Simulation summary

formula	functional	remark	shortest adatom–Se bond length at the saddle point of the hop with the lowest activation energy [Å]	height h at the TS of the most favorable hop, above the top atom of the clean surface [Å]	Bader charge in the transition state (TS) of the easiest hop [e]	adatom spin moment magnitude (Hirshfeld) at the lowest-barrier hopping saddle point [Bohr magnetons]
single Ge adatom on a MoSe2 monolayer	r2SCAN+rVV10	functionals disagree on its spin	2.59	2.05	0.37	0.94
Ti₁ on 1.5% biaxially strained (tensile) monolayer WSe2	r2SCAN+rVV10	-	2.69	2.11	0.58	3.05